At the PBE-D3(BJ) level, AlPO4-LAU at T = 270 K and p = 1 bar shows a framework energy above the quartz analogue of 11.3 kJ/mol per T.
At the PBE-D3(BJ) level, SiO2-LAU at T = 235 K and p = 1 bar shows a framework energy above the quartz analogue of 11.5 kJ/mol per T.